rev-vdW-DF2//r2SCAN+rVV10 gives the removal of one surface atom as SiCl4(g) on Si(111), with one H on each top Si atom, after replacing 5.2 H per nm² by Cl (1.15 nm² cell) (remark: not checked against measurements; an upper bound) a removal energy of the most easily removed site found, with surface species providing any ligands of 6.37 eV. HSE06//r2SCAN+rVV10 gives the removal of one surface atom as SiF(g) on Si0.5Ge0.5(100), with OH on each dimer's Si and H on its Ge, on alternate sides of the row, after replacing 1.6 OH per nm² by F (cell area 1.23 nm²) (remark: not checked against measurements; an upper bound; one random arrangement of the alloy) a removal energy of the most easily removed site found, with surface species providing any ligands of 5.54 eV. RPBE//r2SCAN+rVV10 gives the removal of one surface atom as GeCl2(g) on Ge(100) slab with Cl surface coverage of 1.6 atoms per square nanometre, built from the bare p(2×2) surface with buckled dimers (cell area 1.28 nm²) (remark: not checked against measurements; an upper bound) a removal energy of the most easily removed site found, with surface species providing any ligands of 2.21 eV. RPBE//r2SCAN+rVV10 gives the removal of one surface atom as AlF3(g) on rearranged OH-terminated amorphous Al2O3 after adsorption of 7.2 HF/nm² (cell area 1.11 nm²) (remark: not checked against measurements; a rebuilt layer, which a real surface needn't reach; an upper bound; one patch of a glass that a learned potential made) a removal energy of the most easily removed site found, with surface species providing any ligands of 2.13 eV. RPBE//r2SCAN+rVV10 gives the removal of one surface atom as RuO2F2(g) on Ru(0001), with a quarter layer of O in hcp hollows (2×2), after adsorbing 7.9 F per nm² (1.01 nm² cell) (remark: not checked against measurements; an upper bound) a removal energy of the most easily removed site found, with surface species providing any ligands of 4.79 eV. RPBE//r2SCAN+rVV10 predicts that the removal of one surface atom as TiCl4(g) on TiN(100) + 11.2 Cl/nm² (adsorbed on the bare surface) (cell area 0.71 nm²) (remark: not checked against measurements; a rebuilt layer, which a real surface needn't reach; an upper bound) has a removal energy of the most easily removed site found, with surface species providing any ligands of -1.25 eV. r2SCAN+rVV10 predicts that the removal of one surface atom as H2O(g) on In2O3(111) (bixbyite, initially clean) + 4.5 H(ads) per nm² (cell area 1.78 nm²) (remark: not checked against measurements; a rebuilt layer, which a real surface needn't reach; an upper bound; electrons probably enter the slab's conduction band, so it's sensitive to the cell and method) has a removal energy of the most easily removed site found, with surface species providing any ligands of 1.64 eV. RPBE//r2SCAN+rVV10 predicts that the removal of one surface atom as CuBr(g) on bare Cu(111) following bromine adsorption, 18.2 × 10¹⁴ cm⁻² Br added (cell area 0.66 nm²) (remark: not checked against measurements; a rebuilt layer, which a real surface needn't reach; an upper bound) has a removal energy of the most easily removed site found, with surface species providing any ligands of 0.77 eV. r2SCAN+rVV10 predicts that the removal of one surface atom as SiF4(g) on α-quartz SiO2(0001), 9.7 geminal silanols/nm², after 3.5 OH/nm² were exchanged for F (cell area 1.44 nm²) (remark: not checked against measurements; an upper bound) has a removal energy of the most easily removed site found, with surface species providing any ligands of 8.19 eV. RPBE//r2SCAN+rVV10 predicts that the removal of one surface atom as ZnBr2(g) on initially bare wurtzite-structure ZnO(10-10) in which each of 0.7 O per nm² has been replaced by 2 Br (cell area 1.34 nm²) (remark: not checked against measurements; an upper bound) has a removal energy of the most easily removed site found, with surface species providing any ligands of 1.64 eV. rev-vdW-DF2//r2SCAN+rVV10 predicts that the removal of one surface atom as AlF(g) on initially bare Al(111), after adsorbing 14.5 F per nm² (0.83 nm² cell) (remark: not checked against measurements; a rebuilt layer, which a real surface needn't reach; an upper bound) has a removal energy of the most easily removed site found, with surface species providing any ligands of 2.28 eV. RPBE//r2SCAN+rVV10 gives the removal of one surface atom as AsCl3(g) on initially bare GaAs(110), after adsorbing 4.4 Cl per nm² (1.35 nm² cell) (remark: not checked against measurements; a rebuilt layer, which a real surface needn't reach; an upper bound) a removal energy of the most easily removed site found, with surface species providing any ligands of 3.78 eV. HSE06//r2SCAN+rVV10 gives the removal of one surface atom as InBr3(g) on originally adsorbate-free amorphous InGaZnO4 following oxygen-to-bromine exchange (3.4 O removed per nm², 2 Br added per O removed) (cell area 1.16 nm²) (remark: not checked against measurements; a rebuilt layer, which a real surface needn't reach; an upper bound; one patch of a glass that a learned potential made) a removal energy of the most easily removed site found, with surface species providing any ligands of 2.74 eV. rev-vdW-DF2//r2SCAN+rVV10 predicts that the removal of one surface atom as RuI4(g) on RuAl(110) + 8.0 I/nm² (adsorbed on the bare surface) (cell area 1.00 nm²) (remark: not checked against measurements; an upper bound; r2SCAN+rVV10's magnetism here may be an artefact) has a removal energy of the most easily removed site found, with surface species providing any ligands of 5.58 eV. RPBE//r2SCAN+rVV10 predicts that the removal of one surface atom as Mo(g) on bare Mo(110) following hydrogen adsorption, 14.3 × 10¹⁴ cm⁻² H added (cell area 0.84 nm²) (remark: not checked against measurements; an upper bound) has a removal energy of the most easily removed site found, with surface species providing any ligands of 7.13 eV. rev-vdW-DF2//r2SCAN+rVV10 gives the removal of one surface atom as GaCl3(g) on hydroxyl-covered β-Ga2O3(010) (terminal OH: 5.8/nm², bridging OH: 5.8/nm²) after an uptake of 5.8 HCl/nm² (cell area 1.37 nm²) (remark: not checked against measurements; a rebuilt layer, which a real surface needn't reach; an upper bound) a removal energy of the most easily removed site found, with surface species providing any ligands of 2.16 eV. RPBE//r2SCAN+rVV10 gives the removal of one surface atom as HfF4(g) on hydroxylated monoclinic HfO2(001), with 7.6 bridging OH per nm², after adsorbing 7.6 HF per nm² (1.05 nm² cell) (remark: not checked against measurements; a rebuilt layer, which a real surface needn't reach; an upper bound) a removal energy of the most easily removed site found, with surface species providing any ligands of 1.48 eV. RPBE//r2SCAN+rVV10 gives the removal of one surface atom as ZrF4(g) on fluorinated m-ZrO2(001), 7.5 bridging F nm⁻², after an uptake of 7.5 HF nm⁻² (cell area 1.07 nm²) (remark: not checked against measurements; a rebuilt layer, which a real surface needn't reach; an upper bound) a removal energy of the most easily removed site found, with surface species providing any ligands of 1.04 eV. r2SCAN+rVV10 predicts that the removal of one surface atom as AgI(g) on initially bare Ag(111), after adsorbing 10.4 I per nm² (0.86 nm² cell) (remark: not checked against measurements; a rebuilt layer, which a real surface needn't reach; an upper bound) has a removal energy of the most easily removed site found, with surface species providing any ligands of 2.55 eV. rev-vdW-DF2//r2SCAN+rVV10 gives the removal of one surface atom as TiF4(g) on hydroxylated anatase TiO2(001), with 4.7 terminal OH per nm², after replacing 4.7 OH per nm² by F (1.28 nm² cell) (remark: not checked against measurements; an upper bound) a removal energy of the most easily removed site found, with surface species providing any ligands of 5.48 eV.